First-principles data

RPBE//r²SCAN+rVV10 predicts that the reaction HF(g) → HF(surface, split or whole) on HF-covered hydroxylated anatase TiO2(001) (terminal OH density 4.7 nm⁻², HF coverage 6.2 nm⁻²) (surface unit cell of 1.28 nm²) (remark: not checked against measurements; a rebuilt layer, which a real surface needn't reach) has an average reaction energy from zero to this coverage of -0.66 eV and a coverage-averaged reaction energy, 4.7 nm⁻² → this coverage of -0.47 eV.
r²SCAN+rVV10 gives the reaction H2O(g) → O(surface) + H2(g) on initially unpassivated RuAl(110) with oxygen adsorbed to an areal density of 12.0 atoms/nm² (surface unit cell of 1.00 nm²) (remark: this method missed its lab check; a rebuilt layer, which a real surface needn't reach; r2SCAN+rVV10's magnetism here may be an artefact; this coverage is unstable against its neighbours, or a lower structure was missed) an average reaction energy from zero to this coverage of -1.21 eV.
HSE06//r²SCAN+rVV10 gives the reaction N(surface) + 3/2 F2(g) → 3 F(surface) + 1/2 N2(g) on rearranged form of amorphous Si3N4 with F and NH, after replacing 3.4 N per nm² by 3 F each (1.16 nm² cell) (remark: not checked against measurements; a rebuilt layer, which a real surface needn't reach; its edge-sharing tetrahedra may be unusually reactive; one patch of a glass that a learned potential made) an average reaction energy from zero to this coverage of -11.11 eV.
r²SCAN+rVV10 gives the reaction O(surface) + 1/2 S2(g) → S(surface) + 1/2 O2(g) on rearranged form of bare β-Ga2O3(010), after replacing 10.2 O per nm² by S (surface unit cell of 1.37 nm²) (remark: not checked against measurements; a rebuilt layer, which a real surface needn't reach) an average reaction energy from zero to this coverage of 1.12 eV.
rev-vdW-DF2//r²SCAN+rVV10 gives the reaction HF(g) → F(surface) + 1/2 H2(g) on initially bare Si0.5Ge0.5(100), with buckled dimers (p(2×2)), after adsorbing 13.1 F per nm² (1.23 nm² cell) (remark: r2SCAN+rVV10 missed its lab check on metals; a rebuilt layer, which a real surface needn't reach; one random arrangement of the alloy) an average reaction energy from zero to this coverage of -1.43 eV.
rev-vdW-DF2//r²SCAN+rVV10 predicts that the reaction 1/2 N2(g) → N(surface) on aluminum (111) surface, bare before adsorption, with 1.2 × 10¹⁴ N atoms/cm² adsorbed (surface unit cell of 0.83 nm²) (remark: r2SCAN+rVV10 missed its lab check; a rebuilt layer, which a real surface needn't reach) has an average reaction energy from zero to this coverage of -1.25 eV.
r²SCAN+rVV10 gives the reaction O(surface) + 2 HCl(g) → 2 Cl(surface) + H2O(g) on initially bare bixbyite Y2O3(111), after replacing 0.5 O per nm² by 2 Cl each (1.94 nm² cell) (remark: not checked against measurements) an average reaction energy from zero to this coverage of -3.94 eV.
rev-vdW-DF2//r²SCAN+rVV10 gives the reaction 1/2 H2(g) → H(surface) on (010) surface of NiSi (indexed in Pnma with b as the shortest axis), initially clean, following adsorption of 0.9 hydrogen atoms per nm² (surface unit cell of 1.13 nm²) (remark: not checked against measurements; the starting surface has a lower form) an average reaction energy from zero to this coverage of -0.53 eV.
RPBE//r²SCAN+rVV10 gives the reaction H2O(g) → O(surface) + H2(g) on O-decorated MoS2 single layer, 11.5 O adatoms per nm² (surface unit cell of 1.40 nm²) (remark: not checked against measurements; a rebuilt layer, which a real surface needn't reach) an average reaction energy from zero to this coverage of 1.44 eV.
RPBE//r²SCAN+rVV10 predicts that the reaction Br(g) → Br(surface) on copper (111) surface, bare before adsorption, with 18.2 × 10¹⁴ Br atoms/cm² adsorbed (surface unit cell of 0.66 nm²) (remark: r2SCAN+rVV10 missed its lab check; a rebuilt layer, which a real surface needn't reach) has an average reaction energy from zero to this coverage of -1.62 eV.
rev-vdW-DF2//r²SCAN+rVV10 gives the reaction HF(g) → HF(surface, split or whole) on hydroxylated monoclinic-phase HfO2(-111) with 2.3 terminal OH/nm² and 2.3 bridging OH/nm², after adsorbing 1.5 HF/nm² (surface unit cell of 1.31 nm²) (remark: not checked against measurements) an average reaction energy from zero to this coverage of -1.71 eV and a coverage-averaged reaction energy, 0.8 nm⁻² → this coverage of -1.59 eV.
r²SCAN+rVV10 predicts that the reaction OH(surface) + HCl(g) → Cl(surface) + H2O(g) on partially Cl-substituted Si(100)-(2×1) with one OH and one H per dimer and all OH on the same side of the row, 1.7 OH nm⁻² exchanged for Cl (surface unit cell of 1.18 nm²) (remark: this method missed its lab check on metals) has an average reaction energy from zero to this coverage of -0.21 eV and a coverage-averaged reaction energy, 0.8 nm⁻² → this coverage of -0.23 eV.